Calculated properties

With DFT-r2SCAN, we obtain for Na6OTe2 (Fm-3m) a low-frequency dielectric constant of 13.4.
With DFT-r2SCAN, we obtain for BaCaO2 (P6_3/mmc) a low-frequency dielectric constant of 18.1.
With DFT-r2SCAN, we obtain for RhAsSe (P2_13) (pressure: 10 GPa) a low-frequency dielectric constant of 21.3.
Calculations on RbNaZnO2 (C2/m) with DFT-r2SCAN yield a low-frequency dielectric constant of 9.1.
Calculations on CsNaSeF6 (P312) with DFT-r2SCAN yield a low-frequency dielectric constant of 12.2.
Calculations on RbTaF6 (Fm-3m) (uniaxial [001] strain of +1%) with DFT-r2SCAN yield a low-frequency dielectric constant of 3.4.
Calculations on ZnSiN2 (I-42d) (-1% biaxial strain in the (110) plane) with DFT-r2SCAN yield a low-frequency dielectric constant of 9.1.
Calculations on AgZnPO4 (I-4) ((001) biaxial strain, ε = -0.8%) with PBEsol+U yield a low-frequency dielectric constant of 7.0.
Calculations on Ga5P3As2 (C2) with DFT-PBEsol (remark: doubtful) yield a low-frequency dielectric constant of 13.7.
Calculations on MgCd2SeSTe (Cm) with DFT-PBEsol (remark: doubtful) yield a low-frequency dielectric constant of 9.7.
Calculations on Ca2NI (P63/mmc) (at 0.5 GPa) with DFT-PBEsol yield a low-frequency dielectric constant of 14.6.
Calculations on MgBeH2F2 (C2) with DFT-r2SCAN yield a low-frequency dielectric constant of 3.6.
With DFT-PBEsol, we obtain for Rb2MgGeTe4 (I-42m) (+1.6% biaxial strain in the (100) plane, other dimensions held) (remark: doubtful) a low-frequency dielectric constant of 10.0.
Calculations on TlPbGaF6 (P3) with DFT-PBEsol yield a low-frequency dielectric constant of 14.0.
With DFT-PBEsol, we obtain for KHCl2 (I4/mcm) a low-frequency dielectric constant of 7.9.
Calculations on SrOF (C2/m) (in the CaOF lattice) with DFT-r2SCAN yield a low-frequency dielectric constant of 5.5.
With DFT-PBEsol, we obtain for Mg2AgAlTe4 (I-42m) a low-frequency dielectric constant of 9.1.
With DFT-PBEsol, we obtain for Ge2Zn3O5 (Cm) a low-frequency dielectric constant of 12.9.
With DFT-PBEsol, we obtain for ScAlSi2O7 (C2) a low-frequency dielectric constant of 10.8.
With r2SCAN+D3(BJ)-ATM, we obtain for anti-K2NiF4-type Ca4Bi2O (+4.5% [100]/[001] shear strain) a low-frequency dielectric constant of 26.1.
Calculations on MgZnO2 (R3m) (pressure: 4 GPa) with AM05 yield a low-frequency dielectric constant of 7.2.
With DFT-PBEsol, we obtain for NaKBr2 (Fm-3m) (remark: doubtful: two programs disagree under PBEsol) a low-frequency dielectric constant of 17.9.
With DFT-r2SCAN, we obtain for LaLuCu2O2Se2 (P4mm) ((100) biaxial strain, ε = +2%) (remark: doubtful) a low-frequency dielectric constant of 25.0.
Calculations on FrLiHgS2 (I-4m2) with DFT-r2SCAN yield a low-frequency dielectric constant of 13.3.